Relaxed structures from a DFT study of Ge on Sb's site at the Ga core of the 90° Shockley partial in GaSb (F-43m)

They can include metastable forms and reference structures, such as a clean host or a free molecule. Learned potentials proposed many of the starting structures, and made any amorphous part.

The defect in the dipole's cell (Ga288GeSb287), relaxed in r2SCAN:
576
Lattice="21.2393 -21.3152 0.0118 23.7565 21.3152 -0.032 0 0 17.3492" pbc="T T T"
Sb 22.122 -18.209 0.012
Ga 24.602 -17.314 0.012
Sb 24.487 -14.656 0.007
Sb 16.973 -14.636 0.01
Ga 19.483 -13.748 0.012
Ga 26.953 -13.721 0.001
Sb 11.879 -11.085 0.02
Sb 19.442 -11.086 0.009
Sb 26.918 -11.078 -0.001
Ga 21.952 -10.206 0.005
Sb 29.426 -7.568 -0.006
Sb 21.982 -7.546 0.006
Ga 24.489 -6.657 0.002
Ga 31.918 -6.706 0.015
Ga 16.974 -6.646 0
Ga 9.301 -6.427 0.018
Sb 31.966 -4.054 0.015
Ge 9.218 -3.951 0.02
Sb 17.095 -3.984 -0.004
Sb 24.608 -3.995 0.001
Ga 4.167 -3.118 0.02
Ga 19.645 -3.11 0
Ga 27.119 -3.098 -0.007
Sb 20.006 -0.462 -0.001
Ga 1.239 0.447 0.032
Sb 22.855 3.105 -0.004
Sb 38.351 3.064 0.004
Sb 15.515 3.223 0
Ga 17.992 4.05 0
Ga 25.379 4.014 -0.005
Ga 40.848 4.02 -0.011
Sb 33.098 6.611 0.022
Sb 18.066 6.683 0.004
Sb 25.503 6.673 -0.003
Ga 35.628 7.535 -0.007
Ga 20.55 7.563 -0.003
Ga 28.026 7.559 0.001
Sb 13.123 10.176 -0.017
Sb 20.576 10.21 0.001
Sb 28.074 10.225 -0.002
Ga 15.609 11.041 0.024
Ga 23.063 11.109 -0.008
Ga 30.59 11.129 0.011
Sb 23.026 13.766 -0.011
Sb 30.591 13.799 -0.003
Ga 18.056 14.571 -0.016
Ga 25.521 14.657 -0.012
Sb 25.417 17.316 -0.019
Ga 20.407 18.181 -0.018
Sb 3.777 -0.457 0.095
Ga 8.59 0.439 0.078
Ga 33.074 3.917 0.068
Sb 15.584 13.679 0.066
Ga 34.466 -3.262 0.187
Ga 14.937 0.661 0.331
Sb 34.986 -0.682 0.694
Ga 12.641 0.632 1.331
Sb 37.626 -0.657 1.917
Sb 13.199 -3.859 1.977
Sb 11.874 3.133 2.022
Sb 30.626 -11.105 2.145
Sb 10.62 -7.436 2.149
Ga 13.161 -6.542 2.1
Ga 8.069 -3.08 2.067
Ga 15.827 -3.056 2.139
Sb 31.103 -0.498 2.12
Sb 23.726 -0.444 2.149
Ga 26.277 0.462 2.091
Ga 42.517 0.472 2.138
Ga 7.031 4.053 2.12
Ga 14.284 4.132 2.133
Ga 9.416 7.581 2.099
Sb 21.656 17.289 2.15
Ga 24.129 18.191 2.146
Sb 18.389 -18.193 2.177
Ga 20.881 -17.294 2.18
Sb 20.751 -14.641 2.176
Sb 28.185 -14.623 2.153
Ga 15.657 -13.79 2.179
Ga 23.245 -13.757 2.172
Sb 15.649 -11.102 2.17
Sb 23.2 -11.101 2.17
Ga 33.126 -10.292 2.159
Ga 18.173 -10.206 2.18
Ga 25.688 -10.205 2.171
Ga 10.621 -10.132 2.186
Sb 33.113 -7.665 2.164
Sb 25.713 -7.552 2.169
Sb 18.209 -7.533 2.185
Ga 20.736 -6.659 2.177
Ga 28.208 -6.676 2.161
Sb 5.504 -3.954 2.185
Sb 20.861 -3.995 2.182
Sb 28.302 -4.019 2.162
Ga 38.006 -3.273 2.167
Ga 30.796 -3.157 2.186
Ga 23.388 -3.095 2.167
Sb 16.402 -0.439 2.238
Ga 5.1 0.441 2.243
Ga 18.892 0.443 2.198
Sb 4.598 3.089 2.168
Sb 19.147 3.099 2.171
Sb 26.637 3.109 2.151
Ga 36.935 3.865 2.166
Ga 21.643 4 2.167
Ga 29.207 3.973 2.159
Sb 29.298 6.648 2.161
Sb 36.884 6.575 2.154
Sb 14.348 6.745 2.169
Sb 21.764 6.656 2.166
Ga 31.842 7.517 2.203
Ga 16.844 7.553 2.174
Ga 24.262 7.564 2.165
Sb 16.853 10.187 2.188
Sb 24.308 10.224 2.164
Sb 31.872 10.212 2.175
Ga 19.33 11.084 2.17
Ga 26.814 11.122 2.163
Sb 19.292 13.731 2.168
Sb 26.795 13.785 2.16
Ga 21.767 14.635 2.16
Ga 29.304 14.697 2.153
Sb 23.779 20.851 2.156
Ga 35.588 -6.818 2.275
Sb 34.288 3.012 2.29
Sb 35.561 -4.186 2.374
Sb 7.679 -0.408 2.398
Ga 33.549 0.446 2.61
Sb 12.67 -0.397 3.869
Ga 12.067 -3.001 4.217
Sb 41.23 -0.465 4.243
Ga 29.871 0.45 4.24
Ga 38.655 0.454 4.2
Ga 10.672 4.091 4.22
Sb 22.129 -18.205 4.348
Ga 24.607 -17.31 4.346
Sb 24.48 -14.659 4.342
Sb 16.97 -14.649 4.341
Ga 19.482 -13.76 4.343
Ga 26.957 -13.77 4.337
Sb 11.879 -11.095 4.347
Sb 19.446 -11.099 4.341
Sb 26.905 -11.123 4.335
Ga 29.387 -10.258 4.32
Ga 14.393 -10.155 4.329
Ga 21.954 -10.216 4.339
Sb 21.987 -7.556 4.338
Sb 29.38 -7.624 4.329
Sb 14.409 -7.464 4.3
Ga 31.88 -6.853 4.333
Ga 24.489 -6.658 4.335
Ga 9.403 -6.491 4.346
Sb 31.881 -4.235 4.33
Sb 24.607 -4.001 4.33
Sb 9.404 -3.784 4.321
Ga 4.142 -3.123 4.332
Ga 19.613 -3.088 4.346
Ga 27.111 -3.108 4.327
Sb 3.763 -0.462 4.347
Sb 27.383 -0.453 4.301
Ga 1.256 0.457 4.326
Sb 15.437 3.095 4.278
Sb 22.868 3.105 4.332
Sb 38.32 3.098 4.318
Sb 8.202 3.211 4.318
Ga 17.922 3.98 4.333
Ga 25.394 4.008 4.322
Ga 40.844 4.007 4.306
Sb 18.036 6.635 4.341
Sb 10.653 6.723 4.253
Sb 25.517 6.673 4.327
Ga 20.525 7.531 4.333
Ga 35.628 7.519 4.332
Ga 13.126 7.59 4.335
Ga 28.04 7.567 4.325
Sb 13.117 10.215 4.34
Sb 20.562 10.184 4.333
Sb 28.092 10.24 4.326
Ga 23.049 11.094 4.333
Ga 30.615 11.156 4.333
Sb 23.016 13.751 4.329
Sb 30.628 13.843 4.319
Ga 18.055 14.593 4.346
Ga 25.509 14.643 4.323
Sb 25.402 17.3 4.314
Ga 20.413 18.198 4.313
Ga 16.953 -6.608 4.352
Sb 39.219 -4.073 4.361
Sb 17.039 -3.935 4.357
Sb 19.984 -0.44 4.418
Ga 15.149 0.422 4.388
Ga 22.534 0.454 4.356
Sb 30.435 3.066 4.355
Sb 33.092 6.6 4.403
Ga 15.618 11.027 4.366
Sb 15.603 13.655 4.406
Ga 34.291 -3.29 4.541
Ga 33.057 3.904 4.464
Ga 8.778 0.637 4.66
Sb 33.802 -0.695 5.065
Ga 11.061 0.633 5.68
Sb 31.15 -0.67 6.26
Sb 37.667 -0.504 6.432
Ga 42.496 0.456 6.418
Sb 11.819 3.124 6.369
Ga 9.427 7.566 6.441
Sb 18.362 -18.205 6.512
Ga 20.861 -17.308 6.515
Sb 20.738 -14.652 6.516
Sb 28.186 -14.62 6.519
Ga 23.235 -13.77 6.514
Ga 15.705 -13.74 6.51
Sb 15.674 -11.071 6.494
Sb 23.188 -11.113 6.511
Sb 30.63 -11.11 6.486
Ga 33.117 -10.258 6.52
Ga 10.626 -10.162 6.521
Ga 18.195 -10.196 6.507
Ga 25.678 -10.222 6.502
Sb 25.695 -7.571 6.505
Sb 33.109 -7.63 6.529
Sb 10.634 -7.468 6.519
Sb 18.229 -7.533 6.501
Ga 20.752 -6.658 6.505
Ga 28.189 -6.714 6.5
Ga 13.171 -6.556 6.493
Sb 28.252 -4.069 6.503
Sb 5.437 -4 6.506
Sb 20.875 -3.999 6.5
Sb 13.217 -3.864 6.477
Ga 30.741 -3.272 6.478
Ga 37.964 -3.17 6.509
Ga 7.94 -3.057 6.487
Ga 23.401 -3.1 6.501
Sb 23.749 -0.452 6.513
Ga 26.257 0.479 6.492
Sb 4.594 3.11 6.508
Sb 19.125 3.089 6.506
Sb 26.617 3.122 6.502
Ga 14.302 3.996 6.462
Ga 21.634 3.987 6.497
Ga 29.168 4.009 6.494
Ga 37.041 3.994 6.525
Ga 7.045 4.058 6.515
Sb 14.329 6.646 6.484
Sb 21.758 6.648 6.501
Sb 29.282 6.673 6.504
Sb 36.95 6.662 6.499
Ga 16.815 7.52 6.51
Ga 24.261 7.548 6.496
Ga 31.819 7.551 6.54
Sb 16.843 10.163 6.532
Sb 24.304 10.209 6.498
Sb 31.861 10.232 6.512
Ga 19.326 11.056 6.502
Ga 26.81 11.1 6.495
Sb 19.301 13.703 6.499
Sb 26.782 13.763 6.491
Ga 21.766 14.642 6.495
Ga 29.292 14.654 6.485
Sb 21.663 17.302 6.486
Ga 24.14 18.204 6.483
Sb 23.804 20.867 6.461
Ga 35.596 -6.806 6.579
Sb 35.568 -4.174 6.648
Ga 15.808 -3.014 6.553
Sb 7.34 -0.44 6.608
Ga 4.861 0.448 6.552
Ga 18.672 0.447 6.58
Sb 34.521 3.064 6.634
Sb 16.07 -0.353 6.734
Ga 35.24 0.491 6.944
Sb 11.067 -0.418 8.2
Ga 30.135 0.452 8.543
Sb 14.445 -7.515 8.64
Ga 11.72 -3.013 8.553
Sb 27.549 -0.456 8.594
Sb 41.389 -0.467 8.625
Ga 38.905 0.437 8.552
Sb 30.472 3.095 8.635
Ga 10.688 4.075 8.555
Sb 10.645 6.705 8.609
Ga 13.131 7.547 8.648
Sb 22.121 -18.209 8.686
Ga 24.599 -17.312 8.685
Sb 24.487 -14.655 8.682
Sb 16.973 -14.637 8.684
Ga 19.483 -13.749 8.687
Ga 26.954 -13.724 8.675
Sb 11.882 -11.093 8.695
Sb 19.443 -11.087 8.684
Sb 26.918 -11.081 8.674
Ga 14.406 -10.192 8.668
Ga 21.952 -10.207 8.68
Ga 29.411 -10.215 8.655
Sb 29.426 -7.568 8.669
Sb 21.983 -7.546 8.681
Ga 24.49 -6.656 8.676
Ga 31.917 -6.705 8.69
Ga 9.312 -6.619 8.691
Ga 16.983 -6.647 8.675
Sb 31.966 -4.054 8.689
Sb 39.212 -4.102 8.653
Sb 9.215 -3.953 8.691
Sb 17.103 -3.986 8.67
Sb 24.607 -3.994 8.676
Ga 4.161 -3.107 8.692
Ga 19.652 -3.11 8.675
Ga 27.118 -3.098 8.668
Sb 20.007 -0.462 8.675
Ga 1.234 0.448 8.707
Ga 22.52 0.457 8.658
Sb 8.265 3.102 8.657
Sb 22.854 3.104 8.671
Sb 38.35 3.065 8.679
Sb 15.516 3.226 8.674
Ga 33.074 3.915 8.743
Ga 25.378 4.012 8.669
Ga 40.848 4.019 8.663
Ga 17.993 4.051 8.674
Sb 33.098 6.609 8.697
Sb 18.066 6.685 8.679
Sb 25.501 6.67 8.672
Ga 35.629 7.529 8.668
Ga 20.55 7.564 8.671
Ga 28.024 7.552 8.676
Sb 13.124 10.176 8.657
Sb 20.576 10.211 8.676
Sb 28.067 10.216 8.673
Ga 15.608 11.041 8.699
Ga 23.063 11.109 8.667
Ga 30.586 11.103 8.686
Sb 15.584 13.679 8.74
Sb 23.028 13.766 8.664
Sb 30.56 13.773 8.67
Ga 18.056 14.572 8.659
Ga 25.523 14.657 8.662
Sb 25.416 17.315 8.655
Ga 20.41 18.182 8.657
Sb 3.776 -0.45 8.77
Ga 8.596 0.422 8.752
Ga 34.466 -3.262 8.862
Ga 14.946 0.664 9.01
Sb 34.986 -0.681 9.369
Ga 12.655 0.651 10.015
Sb 37.626 -0.657 10.592
Sb 13.226 -3.86 10.684
Sb 11.876 3.145 10.698
Sb 28.187 -14.628 10.827
Ga 23.245 -13.757 10.848
Sb 15.65 -11.104 10.847
Sb 23.2 -11.101 10.845
Sb 30.626 -11.107 10.82
Ga 33.126 -10.293 10.834
Ga 25.689 -10.205 10.845
Sb 33.113 -7.665 10.839
Sb 25.713 -7.552 10.843
Ga 28.208 -6.676 10.835
Ga 13.175 -6.55 10.771
Sb 28.301 -4.018 10.837
Ga 38.006 -3.273 10.841
Ga 15.852 -3.052 10.818
Ga 23.388 -3.094 10.843
Sb 31.103 -0.498 10.795
Sb 23.726 -0.444 10.824
Ga 26.277 0.461 10.766
Ga 42.517 0.471 10.813
Sb 4.595 3.095 10.844
Sb 19.148 3.1 10.846
Sb 26.636 3.108 10.826
Ga 36.935 3.865 10.841
Ga 7.034 4.047 10.798
Ga 21.644 4 10.842
Ga 29.207 3.971 10.834
Ga 14.288 4.137 10.809
Sb 29.297 6.646 10.836
Sb 36.884 6.575 10.832
Sb 14.35 6.749 10.843
Sb 21.764 6.657 10.841
Ga 9.417 7.579 10.775
Ga 16.846 7.555 10.849
Ga 24.262 7.564 10.84
Sb 24.307 10.224 10.839
Ga 19.331 11.085 10.845
Ga 26.813 11.119 10.84
Sb 19.293 13.733 10.843
Sb 26.794 13.782 10.836
Ga 21.768 14.636 10.835
Ga 29.306 14.682 10.848
Sb 21.66 17.29 10.825
Ga 24.133 18.192 10.826
Sb 23.78 20.852 10.833
Sb 18.389 -18.193 10.853
Ga 20.88 -17.294 10.856
Sb 20.751 -14.641 10.851
Ga 15.657 -13.792 10.854
Ga 10.626 -10.156 10.868
Ga 18.174 -10.207 10.855
Sb 10.636 -7.461 10.858
Sb 18.211 -7.534 10.862
Ga 35.588 -6.818 10.949
Ga 20.738 -6.659 10.852
Sb 5.464 -3.967 10.873
Sb 20.861 -3.995 10.86
Ga 30.796 -3.157 10.861
Ga 7.98 -3.034 10.922
Sb 16.406 -0.435 10.918
Ga 5.085 0.45 10.924
Ga 18.897 0.445 10.875
Ga 31.842 7.512 10.879
Sb 16.854 10.189 10.863
Sb 31.87 10.207 10.855
Sb 35.562 -4.186 11.049
Sb 34.288 3.012 10.965
Sb 7.675 -0.368 11.089
Ga 33.549 0.446 11.285
Sb 12.658 -0.39 12.548
Ga 12.064 -2.995 12.911
Sb 41.229 -0.465 12.918
Ga 29.871 0.45 12.915
Ga 38.655 0.454 12.874
Ga 10.672 4.087 12.901
Sb 10.653 6.72 12.929
Sb 22.129 -18.205 13.024
Ga 24.607 -17.309 13.026
Sb 24.48 -14.658 13.017
Sb 16.97 -14.649 13.017
Ga 19.482 -13.76 13.018
Ga 26.958 -13.769 13.009
Sb 11.879 -11.094 13.036
Sb 19.446 -11.099 13.017
Sb 26.904 -11.123 13.009
Ga 29.388 -10.258 12.994
Ga 14.392 -10.153 13.005
Ga 21.954 -10.216 13.014
Sb 21.987 -7.556 13.013
Sb 29.38 -7.624 13.003
Sb 14.408 -7.461 12.983
Ga 31.88 -6.853 13.007
Ga 24.489 -6.658 13.01
Ga 16.953 -6.608 13.028
Ga 9.404 -6.49 13.043
Sb 31.881 -4.235 13.004
Sb 39.219 -4.073 13.035
Sb 24.607 -4.001 13.006
Sb 17.037 -3.935 13.044
Ga 4.143 -3.122 13.043
Ga 19.611 -3.088 13.025
Ga 27.111 -3.108 13.002
Sb 3.765 -0.461 13.032
Sb 27.383 -0.453 12.976
Ga 1.257 0.457 13.004
Ga 22.535 0.454 13.032
Sb 15.437 3.095 12.953
Sb 22.868 3.105 13.007
Sb 30.435 3.066 13.031
Sb 38.32 3.098 12.994
Sb 8.2 3.209 13
Ga 17.922 3.98 13.008
Ga 25.394 4.009 12.997
Ga 40.845 4.006 12.981
Sb 18.036 6.635 13.016
Sb 25.517 6.673 13.002
Ga 20.525 7.531 13.008
Ga 35.629 7.52 13.012
Ga 13.125 7.589 13.011
Ga 28.04 7.568 13.001
Sb 13.116 10.214 13.015
Sb 20.563 10.184 13.007
Sb 28.092 10.241 13.003
Ga 15.618 11.026 13.04
Ga 23.05 11.094 13.009
Ga 30.615 11.156 13.014
Sb 23.016 13.752 13.004
Sb 30.629 13.843 13.011
Ga 18.055 14.593 13.021
Ga 25.51 14.644 13.003
Sb 25.403 17.301 12.996
Ga 20.413 18.198 12.988
Sb 9.405 -3.784 13.07
Sb 19.986 -0.441 13.095
Ga 15.142 0.422 13.065
Ga 33.057 3.904 13.14
Sb 33.092 6.6 13.081
Sb 15.603 13.655 13.08
Ga 34.291 -3.29 13.215
Ga 8.775 0.637 13.372
Sb 33.802 -0.695 13.74
Ga 11.062 0.626 14.384
Sb 31.15 -0.67 14.935
Sb 11.823 3.121 15.049
Sb 37.667 -0.504 15.107
Ga 42.496 0.456 15.093
Ga 14.304 3.997 15.138
Ga 9.427 7.567 15.117
Sb 23.804 20.867 15.138
Sb 18.362 -18.205 15.187
Ga 20.861 -17.308 15.191
Sb 20.739 -14.652 15.191
Sb 28.184 -14.614 15.193
Ga 23.235 -13.77 15.189
Ga 15.704 -13.738 15.185
Sb 15.672 -11.068 15.17
Sb 23.188 -11.113 15.186
Sb 30.63 -11.109 15.161
Ga 33.117 -10.258 15.195
Ga 18.194 -10.195 15.182
Ga 25.678 -10.221 15.176
Ga 10.622 -10.136 15.203
Sb 25.695 -7.571 15.18
Sb 33.109 -7.63 15.204
Sb 18.227 -7.532 15.178
Sb 10.619 -7.441 15.23
Ga 20.75 -6.658 15.18
Ga 28.189 -6.714 15.175
Ga 13.155 -6.541 15.166
Sb 28.252 -4.069 15.177
Sb 5.475 -3.989 15.196
Sb 20.874 -3.999 15.177
Sb 13.184 -3.851 15.185
Ga 30.742 -3.272 15.153
Ga 37.964 -3.17 15.183
Ga 23.401 -3.1 15.177
Ga 15.783 -3.015 15.235
Sb 23.75 -0.452 15.189
Ga 4.88 0.444 15.235
Ga 26.257 0.479 15.167
Sb 4.597 3.107 15.184
Sb 19.124 3.088 15.181
Sb 26.618 3.123 15.177
Ga 21.634 3.986 15.172
Ga 29.168 4.011 15.17
Ga 37.041 3.994 15.2
Ga 7.043 4.067 15.192
Sb 14.329 6.647 15.159
Sb 21.758 6.648 15.176
Sb 29.283 6.675 15.179
Sb 36.95 6.662 15.177
Ga 16.816 7.52 15.185
Ga 24.261 7.549 15.171
Ga 31.819 7.557 15.216
Sb 16.843 10.163 15.206
Sb 24.305 10.21 15.173
Sb 31.864 10.237 15.192
Ga 19.326 11.056 15.177
Ga 26.811 11.103 15.173
Sb 19.301 13.703 15.173
Sb 26.785 13.765 15.168
Ga 21.766 14.642 15.17
Ga 29.292 14.667 15.18
Sb 21.661 17.302 15.161
Ga 24.137 18.204 15.162
Ga 35.596 -6.806 15.254
Sb 35.568 -4.175 15.322
Ga 8.024 -3.113 15.345
Sb 7.344 -0.481 15.301
Ga 18.669 0.446 15.254
Sb 34.521 3.065 15.309
Sb 16.067 -0.355 15.409
Ga 35.24 0.492 15.618
Sb 11.041 -0.45 16.885
Ga 11.547 -3.097 17.228
Ga 38.905 0.437 17.226
Ga 30.135 0.453 17.217
Ga 10.69 4.075 17.232
Ga 14.402 -10.183 17.342
Ga 29.411 -10.215 17.329
Sb 14.435 -7.506 17.315
Sb 39.21 -4.102 17.328
Sb 27.55 -0.456 17.268
Sb 41.388 -0.467 17.299
Ga 22.519 0.457 17.332
Sb 8.263 3.113 17.331
Sb 30.473 3.095 17.31
Sb 10.646 6.705 17.284
Ga 13.131 7.547 17.323
